{"formula": "amorphous SiO2 with 4.1 OH per nm²", "case": "C atom (in a molecule with no bond to the surface; bonded to H, 2 C and Hf; one of 5 alike) of intact adsorbed HfCp(NMe2)3, coverage 0.69 per nm²", "xc": "PBEsol ΔSCF on r2SCAN+rVV10 geometries", "remark": "not checked against measurements; one small patch, and a learned potential made the glass; the surface is metastable, as it has a lower form; at best metastable, as a reacted form is lower", "C 1s ΔBE relative to C bound to H, 2 C and Hf in gaseous CpHf[N(CH3)2]3 [eV]": 0.60}